DFT results

Crystal, Symmetry, System, Method, Volume [A^3/atom]
GaIn6P2As5, R3m, -, r2SCAN, 26.9
Au4AgSn3, Pmm2, +1% uniaxial strain along [001], r2SCAN, 22.2
Ag2Pb2BrCl5, Cm, -, HSE06, 34.1
orthorhombic Ta3TiSi2, Fmm2, (001) plane strained biaxially by +1%, HSE06, 16.0